At the HSE06 level, LaIrSiP [P4/nmm, #129] shows a density of electronic states g(E) within roughly 0.4 eV on either side of the Fermi level of 0.266 states/eV per atom.
At the r2SCAN level, Ca4Zn3 [Fmmm] shows a density of electronic states g(E) within roughly 0.4 eV on either side of the Fermi level of 0.590 states/eV per atom.
At the r2SCAN level, NpH3 [P-3m1] shows a density of electronic states g(E) within roughly 0.4 eV on either side of the Fermi level of 0.362 states/eV per atom and a maximum atom-resolved spin moment of 3.533 μB.
According to r2SCAN, V substituting for Hf in HfNb3WC5 [R3m] (1 in 4) (remark: doubtful: the cells may differ in a second way, such as a distortion that only some of them made, so their differences needn't come from the stated change) has a density of electronic states g(E) within roughly 0.4 eV on either side of the Fermi level of 0.351 states/eV per atom.
At the OFR2 level, a Mo-on-Ta substitution (next to 3 Ge, 5 Si, 2 Ta and 2 Ti) in Ta2Ti6Si5Ge3 [Pm, #6] (1/4 substitution) shows a density of electronic states g(E) within roughly 0.4 eV on either side of the Fermi level of 0.586 states/eV per atom.
At the PBEsol level, Sc3TaPt12 [P4/mmm] shows a density of electronic states g(E) within roughly 0.4 eV on either side of the Fermi level of 0.436 states/eV per atom.
According to PBEsol, a neutral W-on-Zn antisite defect in W2Ir3Zn [P4/mmm, #123] (24 atoms/cell) has a density of electronic states g(E) within roughly 0.4 eV on either side of the Fermi level of 0.425 states/eV per atom.
At the LDA level, a neutral Te vacancy (site 1 of 3) in Hf2TaSe3Te3 [P3m1] (36-atom cell) shows a density of electronic states g(E) within roughly 0.4 eV on either side of the Fermi level of 0.472 states/eV per atom.